Computed values

Compound	Symmetry	Case	Theory	Np↑ − Np↓ in the atom's PAW sphere [electrons]
α-quartz SiO2	P3221	C on O's site next to Ga on Si's site, charge 0, spin 1/2, about C1 symmetry, nucleus: O with 2 Si at 1.60 to 1.61 Å, 2.86 Å from the atom with the most spin	HSE06	0.009